First-principles data

[DFT-PBEsol] anatase TiO2:Be,F (1 Be replacing Ti, 2 F replacing O, 8-formula-unit cell), relaxed to zero stress, lowest-energy configuration sampled, SG P1, axes as in ideal anatase, a ≤ b (remark: the same calculation in r2SCAN+rVV10 missed its lab check; the cell is polar, so this may be a frozen ferroelectric's response): a-axis soft-mode frequency = 129 cm-1, soft phonon frequency for polarization along b = 229 cm-1, soft-mode frequency along the c axis = 343 cm-1, soft-mode dielectric strength normalised to the sum over all polar phonons (E ∥ a) = 0.13, soft-mode fraction of the ionic dielectric constant along b = 0.19, soft-mode share of the c-axis lattice permittivity = 0.16
[r²SCAN+rVV10] perovskite SrHfO3 with 2 Y for Hf and 1 O vacancy in 8 formula units, lowest arrangement found, stress-free, space group Pm, pseudocubic axes a ≤ b ≤ c (remark: this method missed its lab check): a-axis soft-mode frequency = 71 cm-1, soft phonon frequency for polarization along b = 225 cm-1, soft-mode frequency along the c axis = 132 cm-1, soft-mode dielectric strength normalised to the sum over all polar phonons (E ∥ a) = 0.19, soft-mode fraction of the ionic dielectric constant along b = 0.14, soft-mode share of the c-axis lattice permittivity = 0.09
[r²SCAN+rVV10] TiO2:Ca (rutile, 1 Ca_Ti + 1 V_O in 8 f.u.), lowest-energy arrangement identified, zero stress, space group Cm (No. 8), axes of the ideal rutile cell with a ≤ b (remark: this method missed its lab check; undoped rutile TiO2 comes out much too soft): a-axis soft-mode frequency = 226 cm-1, soft phonon frequency for polarization along b = 226 cm-1, soft-mode frequency along the c axis = 246 cm-1, soft-mode dielectric strength normalised to the sum over all polar phonons (E ∥ a) = 0.10, soft-mode fraction of the ionic dielectric constant along b = 0.10, soft-mode share of the c-axis lattice permittivity = 0.18
[r²SCAN+rVV10] Al/Sb co-substituted anatase TiO2 with 2 Al and 2 Sb on the Ti sublattice per 8 f.u., lowest-energy configuration in the search, zero-stress geometry, symmetry C2/m, a ≤ b along the parent anatase axes (remark: this method missed its lab check): a-axis soft-mode frequency = 179 cm-1, soft phonon frequency for polarization along b = 77 cm-1, soft-mode frequency along the c axis = 398 cm-1, soft-mode dielectric strength normalised to the sum over all polar phonons (E ∥ a) = 0.18, soft-mode fraction of the ionic dielectric constant along b = 0.12, soft-mode share of the c-axis lattice permittivity = 0.18